Simulation summary

* monoclinic SrCa3Sb8 (Cm, monoclinic): vdW-DF-cx density of states within about 0.4 eV of the Fermi level 0.314 states/eV per atom, energy of mixing from SrSb2 and CaSb2 in the P21/m structure 6.699 meV/atom
* monoclinic Pt2AuCu2 (C2/m, monoclinic): BEEF-vdW density of states within about 0.4 eV of the Fermi level 0.645 states/eV per atom
* cubic Cu3NiAl8 (Pm-3m, cubic), on the lattice of NiPt3Al8: HSE06 (remark: doubtful) density of states within about 0.4 eV of the Fermi level 0.247 states/eV per atom
* monoclinic Sc6Sn2SiTe3 (C2/m, monoclinic), at 1.5 GPa: PBEsol density of states within about 0.4 eV of the Fermi level 0.344 states/eV per atom
* monoclinic Cd3Pt6CoNi2 (C2/m, monoclinic): PBEsol+SOC density of states within about 0.4 eV of the Fermi level 0.928 states/eV per atom, largest spin moment on one atom 1.937 μB, largest orbital moment on one atom, in size 0.136 μB
* tetragonal Li3InMn4Sn4 (I4mm, tetragonal): rev-vdW-DF2 density of states within about 0.4 eV of the Fermi level 0.720 states/eV per atom, spin polarisation near the Fermi level -24.90 %, largest spin moment on one atom 3.345 μB
* orthorhombic Ca3Cu2O5 (Immm, orthorhombic): LDA+SOC density of states within about 0.4 eV of the Fermi level 0.194 states/eV per atom
* orthorhombic La2Ni2AsP (Amm2, orthorhombic): vdW-DF2 density of states within about 0.4 eV of the Fermi level 0.520 states/eV per atom
* monoclinic CoWMo6 (C2/m, monoclinic): r²SCAN+rVV10 (remark: not the ground state) density of states within about 0.4 eV of the Fermi level 0.637 states/eV per atom, spin polarisation near the Fermi level -0.16 %, largest spin moment on one atom 1.890 μB
* orthorhombic HfMoZrCN2 (Cmcm, orthorhombic): LDA density of states within about 0.4 eV of the Fermi level 0.535 states/eV per atom
* tetragonal Sr4CoAu (P4/mmm, tetragonal): PBEsol density of states within about 0.4 eV of the Fermi level 1.199 states/eV per atom
* orthorhombic Ca4AgAu3P4 (Imm2, orthorhombic): HSE06 density of states within about 0.4 eV of the Fermi level 0.052 states/eV per atom, energy of mixing from CaAuP and CaAgP in the P63/mmc structure 2.692 meV/atom